Calculated properties

With r²SCAN, we obtain for GaTl2Cl9 (C222_1) a density ρ of 3.48 g cm⁻³, an E_compound − E_competing phases of 15 meV/atom and an energy of cohesion of 2.57 eV atom⁻¹.

With r2SCAN+U, we obtain for WFe5Sr9O21 (Cm) a density ρ of 5.69 g cm⁻³, an E_compound − E_competing phases of 6 meV/atom and a DOS(E_F) of 0.07 per eV per atom.

Calculations on Bi3SeBr7 (P3m1) with r²SCAN yield a density ρ of 5.28 g cm⁻³, an E_compound − E_competing phases of 6 meV/atom and an energy of cohesion of 2.48 eV atom⁻¹.

With r²SCAN, we obtain for VP2O7 (P212121) a density ρ of 2.86 g cm⁻³, an E_compound − E_competing phases of 33 meV/atom and an energy of cohesion of 5.53 eV atom⁻¹.

Calculations on MgYCaLiS4 (P2/m) with r2SCAN+rVV10 yield a density ρ of 2.98 g cm⁻³, an E_compound − E_competing phases of 17 meV/atom and an energy of cohesion of 4.88 eV atom⁻¹.

Calculations on ScB3C3 (P-62m) with r²SCAN yield a density ρ of 2.62 g cm⁻³, an E_compound − E_competing phases of 48 meV/atom and an energy of cohesion of 6.85 eV atom⁻¹.

Calculations on Cs5SbTe4O4F26 (P1) with r²SCAN yield a density ρ of 4.22 g cm⁻³, an E_compound − E_competing phases of 1 meV/atom and an energy of cohesion of 3.61 eV atom⁻¹.

Calculations on rock-salt GdN with r²SCAN yield a density ρ of 9.24 g cm⁻³, an E_compound − E_competing phases of -497 meV/atom, an energy of cohesion of 6.18 eV atom⁻¹ and a DOS(E_F) of 0.03 per eV per atom. In the lab, it shows a density of 9.14 g/cm³ (cubic).

With r2SCAN+rVV10, we obtain for Y2O2Se (P-3m1) a density ρ of 5.59 g cm⁻³, an E_compound − E_competing phases of -96 meV/atom and an energy of cohesion of 6.89 eV atom⁻¹.

With r2SCAN+rVV10, we obtain for In4ZrMg2 (I4/mmm) a density ρ of 5.98 g cm⁻³, an E_compound − E_competing phases of 9 meV/atom, an energy of cohesion of 3.15 eV atom⁻¹ and a DOS(E_F) of 0.26 per eV per atom.

With r²SCAN, we obtain for Al10Cu3Se17 (C2) a density ρ of 4.22 g cm⁻³, an E_compound − E_competing phases of 8 meV/atom, an energy of cohesion of 3.90 eV atom⁻¹ and a DOS(E_F) of 0.34 per eV per atom.

Calculations on PtMg2O4 (I-42d) with r²SCAN yield a density ρ of 6.60 g cm⁻³, an E_compound − E_competing phases of -27 meV/atom and an energy of cohesion of 4.93 eV atom⁻¹.

With r2SCAN+rVV10, we obtain for RuLi4H4F (P-1) a density ρ of 2.58 g cm⁻³ and an energy of cohesion of 3.11 eV atom⁻¹.

With r²SCAN, we obtain for Zr14Hf5ScLiO39 (P1) a density ρ of 6.71 g cm⁻³, an E_compound − E_competing phases of 37 meV/atom and an energy of cohesion of 7.46 eV atom⁻¹.

With r²SCAN, we obtain for Ti6Ge5 (Ibam) a density ρ of 6.19 g cm⁻³, an energy of cohesion of 5.03 eV atom⁻¹ and a DOS(E_F) of 0.853 per eV per atom.

With r2SCAN+U, we obtain for NiKIO6 (P312) a density ρ of 4.13 g cm⁻³ and an E_compound − E_competing phases of 13 meV/atom.

With r²SCAN, we obtain for Ir7Sc (Fm-3m) a density ρ of 19.86 g cm⁻³, an E_compound − E_competing phases of -60 meV/atom, an energy of cohesion of 7.13 eV atom⁻¹ and a DOS(E_F) of 0.62 per eV per atom.

With r²SCAN, we obtain for NpRb2O4 (I4/mmm) a density ρ of 6.02 g cm⁻³, an E_compound − E_competing phases of -122 meV/atom and an energy of cohesion of 5.17 eV atom⁻¹.

Calculations on Er6Mg23 (Fm-3m) with r²SCAN yield a density ρ of 3.69 g cm⁻³, an E_compound − E_competing phases of 13 meV/atom and a DOS(E_F) of 0.57 per eV per atom.

With GGA-PBEsol, we obtain for α-W2HfO8 a density ρ of 5.81 g cm⁻³ and an E_compound − E_competing phases of 57 meV/atom.

With r2SCAN+rVV10, we obtain for cubic Laves phase Ir2La a density ρ of 15.39 g cm⁻³, an energy of cohesion of 7.24 eV atom⁻¹ and a DOS(E_F) of 0.307 per eV per atom.

With r²SCAN, we obtain for CrMgO4 (R-3c) a density ρ of 2.84 g cm⁻³, an E_compound − E_competing phases of 28 meV/atom and an energy of cohesion of 5.01 eV atom⁻¹.

With r2SCAN+rVV10, we obtain for β-MoHg2O4 (P2_1/c) a density ρ of 7.67 g cm⁻³, an E_compound − E_competing phases of 20 meV/atom and an energy of cohesion of 4.08 eV atom⁻¹.

With r²SCAN, we obtain for Sn27Pd27Zr26 (F-43m) a density ρ of 8.10 g cm⁻³, an E_compound − E_competing phases of 39 meV/atom, an energy of cohesion of 5.15 eV atom⁻¹ and a DOS(E_F) of 0.19 per eV per atom.